Computed values

C10H5Ag2N3O4 [Cc]; r2SCAN+rVV10; elastic stiffness constant C46 21.6 GPa
gamma-K₅Mo₄O₁₆Yb; DFT-r2SCAN; E_VBM − E_VBM(opposite spin) 0.24 eV; opposite-spin conduction band edge above the CBM 3.14 eV
monoclinic Cl₈CrK₃Rb₃ [#12]; r2SCAN+U+rVV10 shifted to the HSE06 gap; zero-frequency electronic refractive index 1.53; high-frequency dielectric constant 2.33; refractive index n (λ = 589 nm) 1.54; optical anisotropy Δn in the long-wavelength limit 0.016; Δn at 589 nm 0.017; Abbe number 52
orthorhombic BaCaO₃Zn [#63]; DFT-r2SCAN; electron effective mass m_n* (density of states) 0.42 mₑ; CB effective density of states at room temperature 6.9e+18 per cm³; energy separation between the two lowest conduction bands 0.74 eV; m_h 2.5 mₑ; effective hole mass for density of states calculations 3.0 mₑ; effective density of states for holes at room temperature 1.3e+20 per cm³